According to ωB97M-V/SMD//B3LYP-D4 with 12 explicit outer waters plus a DLPNO-CCSD(T) correction found without them, the aqueous equilibrium [WO3(OH)]⁻ + H4SiO4 ⇌ [WO3(H3SiO4)]⁻ + H2O (ligand, in any protonation state: silicate) (remark: not checked against measurements, and ωB97M-V/SMD's mean absolute error on binding constants is 1.8 log units) has a log_10 K (25 °C) of 2.8.
At the ωB97M-V/SMD//B3LYP-D4 with no outer waters level, the complexation reaction [Si(OH)4] + C6H8O7 ⇌ [Si(C6H6O7)(OH)2(H2O)] + H2O in aqueous medium (ligand, in any protonation state: citrate) (remark: not checked against measurements, and ωB97M-V/SMD's mean absolute error on binding constants is 8.1 log units) shows a log_10 K (25 °C) of -3.4 and a standard Gibbs free energy change for the reaction at 25 °C of 19.7 kJ/mol.